Simulation summary

formula & symmetry & case & method & remark & result \\
\hline
YAl$_{3}$O$_{6}$ & C2/c, No. 15 & (100) slab, 9.6 Å slab & WC & doubtful: it includes the strain energy of another functional's geometry & surface energy 1.98 J/m2 \\
Ta$_{2}$Nb & I4/mmm, No. 139 & (100) slab, 11.5 Å slab & HSE06 & doubtful: it includes the strain energy of another functional's geometry & surface energy 2.56 J/m2 \\
LuZnSn$_{2}$ & - & thin (100)-oriented layer, approximately 8 Å thick, with Sc on the outermost Lu sites & PBEsol & - & mean distance to the nearest neighbour 2.830 Å; height between the outermost atoms 6.790 Å; distance from a replaced site to the nearest atom of the rest of the film 2.895 Å \\
Hf$_{3}$SiN & Cmcm, No. 63 & (110) slab, 9.6 Å slab & PBEsol & - & surface energy 2.55 J/m2 \\
Ti$_{3}$W & Cmcm, No. 63 & - & r2SCAN & - & density of states within about 0.2 eV of the Fermi level 1.417 states/eV per atom \\
Ti$_{4}$In & - & thin (010)-oriented layer, ~8 Å thick ({001} of the parent tetragonal lattice) & PBEsol & - & lattice constant a 3.050 Å; lattice constant b 14.82 Å; mean distance to the nearest neighbour 2.769 Å; height between the outermost atoms 6.203 Å \\
Pt2Sn3 & P63/mmc & Re substituting for Sn (6-fold site), 4.17% Re & PBEsol & - & density of states within about 0.4 eV of the Fermi level 0.337 states/eV per atom; spin polarisation near the Fermi level 0.06 %; net spin moment of the cell 0.957 μB; largest spin moment on one atom 0.899 μB \\
NiAsS & Pca21 & (010) surface, 11.2 Å film & HSE06 & - & density of states within about 0.2 eV of the Fermi level 0.397 states/eV per atom \\